Within r2SCAN meta-GGA, CaMg2Al2N4 (space group Cm) is found to have a rms displacement at 298 K (Al, a) of 0.061 Å, a rms displacement at 298 K (Al, b) of 0.061 Å, a rms displacement at 298 K (Al, c) of 0.059 Å, a rms displacement at 298 K (N, a) of 0.074 Å, a rms displacement at 298 K (N, b) of 0.066 Å and a rms displacement at 298 K (N, c) of 0.069 Å. Cr4InAuS8 (space group F-43m, #216) (at a temperature of 600 K) was studied in r2SCAN meta-GGA, where its frequency below which heat is carried in 100 nm grains (50%) equals 130 cm-1 and its frequency below which heat is carried in 100 nm grains (90%) equals 210 cm-1. HfFe6Ge6 (space group P6/mmm) was studied in r2SCAN meta-GGA (remark: without LO-TO splitting), where its highest zone-center phonon frequency equals 329 cm⁻¹. Within r2SCAN with spin–orbit coupling, AlScSr2Se5 (space group Cmc21, #36) is found to have a undoped conductivity over relaxation time (900 K) of 8.5e-05 ×10¹⁸ per Ω m s.